orthorhombic C2H4S2 (space group #33)
functional: PET-OMAD-S+D3(BJ) (machine-learned potential)
remark: doubtful: it relaxed to a cell whose proportions differ from the given one's by over 8%
V/N: 12.4 Å^3/atom

Mo4Ag (space group I4/m)
functional: SevenNet-l3i5 (machine-learned potential)
ΔHf: 0.35 eV atom⁻¹